DFT results

## splitting of RuCl2(CO)3* into RuCl2(CO)2* and CO* on the (0001) face of ruthenium with preadsorbed silicon at 11.8 × 10¹⁴ cm⁻², 1.02 nm² cell
harmonic transition-state theory on rev-vdW-DF2 results
remark: this method missed its lab check on clean surfaces' barriers; the layer has a lower arrangement that the search missed; the barrier may be too high, as the path starts above the reactants' lowest state; the surface itself rearranges; the layer rearranges into a lower form than its reference; may be too fast, as any rise to the separated fragments isn't counted
base-10 logarithm of the reactive sticking coefficient at 300 °C: 0.0

## the reaction Mo(CH2CHCH2)Cp(CO)2* → Mo(cyclo[CCHCHCHCH])(CH2CHCH2)(CO)2* + H* on Mo(321) precovered with 10.8 O per nm², 1.67 nm² cell
harmonic transition-state theory on optB88-vdW//rev-vdW-DF2 results
remark: the same calculation in rev-vdW-DF2 missed its lab check on clean surfaces' barriers; the barrier may be far too high, as the path may not begin at the reactant's lowest pose; any barrier to entering the layer is left out; may be too fast, as any rise to the separated fragments isn't counted
decadic logarithm of the reactive sticking coefficient at 300 °C in the absence of blocking by the layer: -7.1

## the reaction Co(iPr-dad)2* → Co(CH3CH(CH3)NCHCNCH(CH3)CH3)(iPr-dad)* + H* on Si-terminated CoSi2(111) precovered with 0.7 iPr-dad per nm², 1.49 nm² cell, iPr-dad: 1,4-diisopropyl-1,4-diazabutadiene
harmonic transition-state theory on optB88-vdW//rev-vdW-DF2 results
remark: the same calculation in rev-vdW-DF2 missed its lab check on clean surfaces' barriers; any barrier to entering the layer is left out; may be too fast, as any rise to the separated fragments isn't counted
decadic logarithm of the reactive sticking coefficient at 300 °C in the absence of blocking by the layer: -3.3

## CH3CH2OH* → CH3CH2O* + H* on Rh(111) already carrying 3.0 × 10¹⁴ PF3/cm², 1.01 nm² cell
harmonic transition-state theory on optB88-vdW//rev-vdW-DF2 results
remark: the same calculation in rev-vdW-DF2 missed its lab check on clean surfaces' barriers; any barrier to entering the layer is left out
decadic logarithm of the reactive sticking coefficient at 300 °C in the absence of blocking by the layer: -1.5

## reaction SiH3N(CH3)2* → N(CH3)2* + SiH3* on Si-terminated IrSi(011) (axes b < a < c) precovered with 2.5 CH2CHCH2 per nm², 1.57 nm² cell
harmonic transition-state theory on RPBE//rev-vdW-DF2 results
remark: the layer rearranges into a higher form than its reference, and a lower one may exist; the path may rise further; any barrier to entering the layer is left out; only an estimate, as no saddle converged; may be too fast, as any rise to the separated fragments isn't counted
decadic logarithm of the reactive sticking coefficient at 300 °C in the absence of blocking by the layer: -21.0

## decomposition of MoOCl4* to MoCl4* + O* over silicon-terminated Mo3Si(110) with preadsorbed chlorine (7.4 atoms/nm²), 1.35 nm² cell
harmonic transition-state theory on RPBE//rev-vdW-DF2 results
remark: the layer rearranges into a higher form than its reference, and a lower one may exist; any barrier to entering the layer is left out; may be too fast, as any rise to the separated fragments isn't counted
decadic logarithm of the reactive sticking coefficient at 300 °C in the absence of blocking by the layer: -35.2

## dissociation of one N(CH3)2 ligand from adsorbed Al(N(CH3)2)3, giving Al(N(CH3)2)2* and N(CH3)2*, on Al/Sc-terminated Al3Sc(111) at a Cl precoverage of 6.9 nm⁻², 2.03 nm² cell
harmonic transition-state theory on RPBE//rev-vdW-DF2 results
remark: may be too fast, as any rise to the separated fragments isn't counted
decadic logarithm of the reactive sticking coefficient at 300 °C in the absence of blocking by the layer: -26.0

## Si2H6* → SiH3SiH2* + H* on a RuSi(110) slab (CsCl type, Ru/Si-terminated) with a preadsorbed O coverage of 13.4 nm⁻², 0.97 nm² cell
harmonic transition-state theory on rev-vdW-DF2 results
remark: this method missed its lab check on clean surfaces' barriers; the layer has a lower arrangement that the search missed; the saddle has no imaginary mode on a rigid slab; the surface itself rearranges; may include a further rebuilding of the surface; any barrier to entering the layer is left out; DFT didn't follow the whole path
decadic logarithm of the reactive sticking coefficient at 300 °C in the absence of blocking by the layer: -3.9

## reaction Al(CH3)3* → Al(CH3)2* + CH3* on Al-terminated Al3Ti(110) whose surface already holds 3.6 N(CH3)2 per nm², 1.4 nm² cell
harmonic transition-state theory on r2SCAN+rVV10//rev-vdW-DF2 results
remark: the same calculation in rev-vdW-DF2 missed its lab check on clean surfaces' barriers; the layer rearranges into a higher form than its reference, and a lower one may exist; the barrier may be far too high, as the top wasn't joined to the reactant; no saddle, as the path falls straight to the products; further bonds break past the saddle
decadic logarithm of the reactive sticking coefficient at 300 °C in the absence of blocking by the layer: -10.3

## CH3CH2OH* → CH2CH2OH* + H* step on iridium(111) carrying 2.5 preadsorbed N,N'-dimethylacetamidinate (Me-amd) ligands per nm², 1.61 nm² cell, Me-amd: N,N'-dimethylacetamidinate
harmonic transition-state theory on r2SCAN+rVV10//rev-vdW-DF2 results
remark: the same calculation in rev-vdW-DF2 missed its lab check on clean surfaces' barriers; any barrier to entering the layer is left out
decadic logarithm of the reactive sticking coefficient at 300 °C in the absence of blocking by the layer: -4.2

## the reaction Rh(CH2CHCH2)(CO)2* → Rh(CH2CHCH2)(CO)* + CO* on Al/Rh-terminated RhAl(110) precovered with 5.9 CH3 per nm², 1.01 nm² cell
harmonic transition-state theory on RPBE//rev-vdW-DF2 results
remark: the saddle has no imaginary mode on a rigid slab; may be too fast, as any rise to the separated fragments isn't counted
decadic logarithm of the reactive sticking coefficient at 300 °C in the absence of blocking by the layer: -12.5

## reaction Co(acac)2* → Co(acac)* + acac* on Co/Si-terminated CoSi(100) precovered with 10.2 H per nm², 1.56 nm² cell, acac: acetylacetonate
harmonic transition-state theory on RPBE//rev-vdW-DF2 results
remark: DFT didn't follow the whole path; may be too fast, as any rise to the separated fragments isn't counted
decadic logarithm of the reactive sticking coefficient at 300 °C in the absence of blocking by the layer: -27.3

## fragmentation of surface-bound AlH(CH3)2 into AlH(CH3) and CH3 adsorbates on Al-terminated RuAl(100) after preadsorption of 13.0 × 10¹⁴ F atoms/cm², 1.07 nm² cell
harmonic transition-state theory on r2SCAN+rVV10//rev-vdW-DF2 results
remark: the same calculation in rev-vdW-DF2 missed its lab check on clean surfaces' barriers; the barrier may be too high, as the path starts above the reactants' lowest state; the saddle has no imaginary mode on a rigid slab; the surface itself rearranges; the layer rearranges into a higher form than its reference, and a lower one may exist; any barrier to entering the layer is left out; the saddle is mainly another motion than the bond's breaking
decadic logarithm of the reactive sticking coefficient at 300 °C in the absence of blocking by the layer: -0.8

## reaction Ni(dmap)2* → Ni(CH3N(CH3)CH2C(CH3)O)(dmap)* + H* on Ni/Si-terminated NiSi(111) precovered with 3.9 CH3 per nm², 1.54 nm² cell, dmap: 1-dimethylamino-2-propoxide
harmonic transition-state theory on r2SCAN+rVV10//rev-vdW-DF2 results
remark: the same calculation in rev-vdW-DF2 missed its lab check on clean surfaces' barriers; the barrier may be far too high, as the path may not begin at the reactant's lowest pose; the layer rearranges into a higher form than its reference, and a lower one may exist; may be too fast, as any rise to the separated fragments isn't counted
decadic logarithm of the reactive sticking coefficient at 300 °C in the absence of blocking by the layer: -7.4

## the reaction Si3H8* → SiH3SiH2* + SiH3* on Si-terminated NbSi2(10-12) precovered with 7.8 CH3O per nm², 1.53 nm² cell
harmonic transition-state theory on r2SCAN+rVV10//rev-vdW-DF2 results
remark: the same calculation in rev-vdW-DF2 missed its lab check on clean surfaces' barriers; the surface itself rearranges; only an estimate, as no saddle converged
decadic logarithm of the reactive sticking coefficient at 300 °C in the absence of blocking by the layer: -24.0

## the reaction RhF6* → RhF5* + F* on Si-terminated MnP-type RhSi(011) (axes b < a < c) precovered with 3.8 N(CH3)2 per nm², 1.58 nm² cell
harmonic transition-state theory on RPBE//rev-vdW-DF2 results
remark: the layer rearranges into a higher form than its reference, and a lower one may exist; any barrier to entering the layer is left out; may be too fast, as any rise to the separated fragments isn't counted
decadic logarithm of the reactive sticking coefficient at 300 °C in the absence of blocking by the layer: 0.0

## SiH2I2* scission to SiHI2* + H* on Si-terminated PtSi (011) (axis convention b < a < c) precovered by 6.3 I nm⁻², 1.58 nm² cell
harmonic transition-state theory on RPBE//rev-vdW-DF2 results
decadic logarithm of the reactive sticking coefficient at 300 °C in the absence of blocking by the layer: -35.6

## reaction Al(EtCp)(CH3)2* → Al(EtCp)(CH3)* + CH3* on Al-terminated NiAl(100)
harmonic transition-state theory on r2SCAN+rVV10//rev-vdW-DF2 results
remark: the same calculation in rev-vdW-DF2 missed its lab check on barriers
base-10 logarithm of the reactive sticking coefficient at 300 °C: 0.0

## reaction Al(CH3)2Cl* → Al(CH3)2* + Cl* on Al-terminated γ-TiAl(110) precovered with 8.8 CH3 per nm², 1.37 nm² cell
harmonic transition-state theory on r2SCAN+rVV10//rev-vdW-DF2 results
remark: the same calculation in rev-vdW-DF2 missed its lab check on clean surfaces' barriers; the layer has a lower arrangement that the search missed; the barrier may be too high, as the path starts above the reactants' lowest state; the saddle has no imaginary mode on a rigid slab; the surface itself rearranges; counts from the reactant's rearranged layer; the top may be too high, as its layer is in a higher form than the reactant's; the search may have missed a lower arrangement of the layer; may include a further rebuilding of the surface; the layer is metastable; the slab's lower magnetic state isn't used; may be too fast, as any rise to the separated fragments isn't counted
decadic logarithm of the reactive sticking coefficient at 300 °C in the absence of blocking by the layer: -12.7

## step HCl* → Cl* + H* on the Si-terminated TaSi2(10-12) surface with a Cl precoverage of 9.2 nm⁻², 1.53 nm² cell
harmonic transition-state theory on RPBE//rev-vdW-DF2 results
remark: the layer has a lower arrangement that the search missed; the surface itself rearranges; the layer rearranges into a higher form than its reference, and a lower one may exist; may include a further rebuilding of the surface; the layer is metastable
decadic logarithm of the reactive sticking coefficient at 300 °C in the absence of blocking by the layer: -20.1

## SiH3N(CH3)2* dissociation to SiH2N(CH3)2* and H* on CH3-precovered (8.8 nm⁻²), Si-terminated C54-TiSi2(111), 1.36 nm² cell
harmonic transition-state theory on r2SCAN+rVV10//rev-vdW-DF2 results
remark: the same calculation in rev-vdW-DF2 missed its lab check on clean surfaces' barriers; the barrier may be far too high, as the path may not begin at the reactant's lowest pose; the surface itself rearranges; the layer rearranges into a higher form than its reference, and a lower one may exist; may include a further rebuilding of the surface; may be too fast, as any rise to the separated fragments isn't counted
decadic logarithm of the reactive sticking coefficient at 300 °C in the absence of blocking by the layer: -11.1

## the reaction SiH4* → SiH3* + H* on Si-terminated tetragonal WSi2(112) precovered with 14.5 O per nm², 1.24 nm² cell
harmonic transition-state theory on optB88-vdW//rev-vdW-DF2 results
remark: the same calculation in rev-vdW-DF2 missed its lab check on clean surfaces' barriers; the layer has a lower arrangement that the search missed; the barrier may be too high, as the path starts above the reactants' lowest state; the surface itself rearranges; the layer rearranges into a higher form than its reference, and a lower one may exist; may include a further rebuilding of the surface
decadic logarithm of the reactive sticking coefficient at 300 °C in the absence of blocking by the layer: -20.3

## the reaction TaI5* → TaI4* + I* on Al-terminated Al3Ta(110) precovered with 5.0 C2H5 per nm², 1.4 nm² cell
harmonic transition-state theory on rev-vdW-DF2 results
remark: this method missed its lab check on clean surfaces' barriers; the layer rearranges into a higher form than its reference, and a lower one may exist; any barrier to entering the layer is left out; may be too fast, as any rise to the separated fragments isn't counted
decadic logarithm of the reactive sticking coefficient at 300 °C in the absence of blocking by the layer: -3.2